First-principles data

| compound | symmetry | theory | result |
|---|---|---|---|
| alpha-germanium monotelluride | - | hybrid DFT (HSE06) | assured DOS mass m$_d$* for holes from HSE06 0.83 m0 |
| hexagonal ZnIn2S4 | P-3m1 | hybrid DFT (HSE06) | assured DOS mass m$_d$* for holes from HSE06 1.56 m0; n-type Fermi surface complexity factor N$_v$*K* from HSE06 0.9; HSE06 electron effective mass along the lightest direction 0.23 m0; largest principal electron effective mass (HSE06) 0.67 m0; minimum vertical separation between the two lowest conduction bands near the CBM (HSE06) 0.58 eV; assured electron complexity factor (HSE06) 0.9 |